DFT results

Crystal	Case	Method	d_min(Ar–Zr), q = +4 [angstrom]	d_min(Ar–O), q = 0 [angstrom]	d_min(Ar–Zr), q = -1 [angstrom]	d_min(Ar–O), q = -2 [angstrom]
ferroelectric orthorhombic ZrO2	interstitial Ar atom	DD-RSH-CAM	2.49	2.42	2.44	2.43